Computed values

Compound  System  Theory  Remark  Result
C on O's site with added H near the interface of amorphous SiO2 on β-Ga2O3(-201)  3.2 Å into the β-Ga2O3 from interface 1  HSE06  one site in one model; the passivant doesn't stay bonded at the defect; its depth differs with its charge; not checked against measurements  binding energy (positive if bound) relative to a free H atom (charge -1 before and after) 3.98 eV; binding energy (positive if bound) relative to a free H atom (Fermi level at the CBM of β-Ga2O3) 1.98 eV
V_O–H complex near the interface of Al<sub>2</sub>O<sub>3</sub> with In-terminated InP(001)  0.1 Å into the amorphous Al2O3 from interface 1, the upper cation-terminated (001) face of InP against Al2O3  r2SCAN  one site in one model; includes a wider rearrangement of the stack; not checked against measurements  binding energy (positive if bound) relative to a free H atom (charge +1 before and after) 3.56 eV; binding energy (positive if bound) relative to a free H atom (charge 0 before and after) 2.47 eV; binding energy (positive if bound) relative to a free H atom (charge -1 before and after) 2.59 eV; binding energy (positive if bound) relative to a free H atom (Fermi level at the CBM of InP) 2.57 eV
Zn vacancy with added H near the interface of amorphous Al2O3 on ZnO(11-20)  2.3 Å into the ZnO from interface 1  HISS  one site in one model; the defect moves or rebonds away from this site; not checked against measurements  binding energy (positive if bound) relative to a free H atom (charge +2 before and after) 4.94 eV; binding energy (positive if bound) relative to a free H atom (Fermi level at the VBM of ZnO) 5.17 eV
C_O with added H near the a-HfO<sub>2</sub>/a-InGaZnO<sub>4</sub> interface  1.0 Å into the amorphous InGaZnO4 from interface 2  r2SCAN  one site in one model; not checked against measurements  binding energy (positive if bound) relative to a free H atom (charge 0 before and after) 2.59 eV; binding energy (positive if bound) relative to a free H atom (charge -1 before and after) 3.58 eV
O on N's site with added H near the interface of Al2O3 on GaN(0001)  0.9 Å into the GaN from interface 1, the Ga face, (0001), of GaN against Al2O3  r2SCAN  one site in one model; not checked against measurements  binding energy (positive if bound) relative to a free H atom (charge 0 before and after) 2.41 eV; binding energy (positive if bound) relative to a free H atom (Fermi level at the VBM of GaN) 3.35 eV; binding energy (positive if bound) relative to a free H atom (Fermi level at mid-gap of GaN) 2.17 eV; binding energy (positive if bound) relative to a free H atom (Fermi level at the CBM of GaN) 1.70 eV
gallium dangling bond back-bonded to three N atoms with an H atom added, near the interface of Al<sub>2</sub>SiO<sub>5</sub> on GaN(0001)  0.8 Å into the GaN from interface 1, the Ga face, (0001), of GaN against Al2SiO5  HSE06  one site in one model; a lower structure may be missing; a form with H as a separate proton is probably lower; not checked against measurements  binding energy (positive if bound) relative to a free H atom (charge 0 before and after) 3.11 eV; binding energy (positive if bound) relative to a free H atom (Fermi level at the VBM of GaN) 0.20 eV
oxygen-vacancy–hydrogen complex near the interface of o-HfO<sub>2</sub>(100) grown on a-SiO<sub>2</sub>  0.7 Å into the orthorhombic HfO2 from interface 1  HISS  one site in one model; not checked against measurements  binding energy (positive if bound) relative to a free H atom (charge +1 before and after) 3.83 eV; binding energy (positive if bound) relative to a free H atom (charge 0 before and after) 3.07 eV; binding energy (positive if bound) relative to a free H atom (charge -1 before and after) 3.33 eV; binding energy (positive if bound) relative to a free H atom (Fermi level at the CBM of orthorhombic HfO2) 3.05 eV
N on O's site with added H near the interface of amorphous SiO2 on amorphous InGaZnO4 (model 2)  1.5 Å into the amorphous InGaZnO4 from interface 1  r2SCAN  one site in one model; includes a wider rearrangement of the stack; a lower state of another sort isn't counted; an unsure charge correction; the passivant doesn't stay bonded at the defect; a nearby site is lower; its depth differs with its charge; not checked against measurements  binding energy (positive if bound) relative to a free H atom (Fermi level at the VBM of amorphous InGaZnO4) 4.16 eV
V_O with added H near the a-La<sub>2</sub>O<sub>3</sub>/a-SiO<sub>2</sub> interface  0.3 Å into the amorphous SiO2 from interface 1  HSE06  one site in one model; includes a wider rearrangement of the stack; its depth differs with its charge; not checked against measurements  binding energy (positive if bound) relative to a free H atom (Fermi level at the CBM of amorphous La2O3) 2.99 eV
C_O with added H near the a-Al<sub>2</sub>O<sub>3</sub>/a-InGaZn<sub>4</sub>O<sub>7</sub> interface  6.6 Å into the amorphous InGaZn4O7 from interface 1  HSE06  one site in one model; includes a wider rearrangement of the stack; an unsure charge correction; not checked against measurements  binding energy (positive if bound) relative to a free H atom (charge +4 before and after) 1.76 eV
near-interface V_N–H defect in the SiO<sub>2</sub>/GaN(1-100) stack  0.5 Å into the GaN from interface 1  HSE06  one site in one model; the passivant doesn't stay bonded at the defect; not checked against measurements  binding energy (positive if bound) relative to a free H atom (charge -1 before and after) 2.18 eV
V_O with added H near the a-Hf<sub>0.5</sub>Zr<sub>0.5</sub>O<sub>2</sub>/a-SiO<sub>2</sub> interface  1.2 Å into the amorphous Hf0.5Zr0.5O2 from interface 1  HSE06  one site in one model; a nearby site is lower; a lower state of another sort isn't counted; a lower structure may be missing; the passivant doesn't stay bonded at the defect; not checked against measurements  binding energy (positive if bound) relative to a free H atom (charge +2 before and after) 1.19 eV